- TiV3B4 in Pmm2: r2SCAN nearest neighbours (B–B) 1.78 Å, nearest neighbours (V–B) 2.24 Å, nearest neighbours (Ti–B) 2.28 Å
- BaZn2SnSi in I4mm: r2SCAN nearest neighbours (Zn–Si) 2.61 Å, nearest neighbours (Sn–Si) 2.69 Å, nearest neighbours (Ba–Zn) 3.45 Å